Simulation summary

hybrid DFT (HSE06) run on monoclinic hafnium oxide, fluorine–lutetium defect pair (F_{O}–Lu_{Hf}) finished: spin magnetic moment in the +1 charge state = 1 μB, spin magnetic moment in the 0 charge state = 0 μB, spin magnetic moment in the -1 charge state = 1 μB
hybrid DFT (HSE06) run on α-alumina (R-3c), hafnium–silicon defect pair (Hf_{Al}–Si_{Al}) finished: spin magnetic moment in the +2 charge state = 0 μB, spin magnetic moment in the 0 charge state = 0 μB, spin magnetic moment in the -2 charge state = 0 μB
hybrid DFT (HSE06) run on baddeleyite (zirconia), calcium–fluorine defect pair (Ca_{Zr}–F_{i}) (remark: Ca_Zr–F_i(-1) can rearrange into a lower defect; the host may rearrange around Ca_Zr–F_i(-1); Ca_Zr–F_i can rearrange into a lower defect) finished: spin magnetic moment in the -1 charge state = 0 μB
hybrid DFT (HSE06) run on diamond cubic Si (Fd-3m), Au on Si's site next to Sb on Si's site (remark: another spin is within 0.1 eV) finished: spin magnetic moment in the 0 charge state = 2 μB
hybrid DFT (HSE06) run on wurtzite gallium nitride, calcium–vacancy defect pair (Ca_{Ga}–Vac_{Ga}) (remark: Ca_Ga–v_Ga(+1) can rearrange into a lower defect; the host may rearrange around Ca_Ga–v_Ga(+1); Ca_Ga–v_Ga can rearrange into a lower defect) finished: spin magnetic moment in the +1 charge state = 1 μB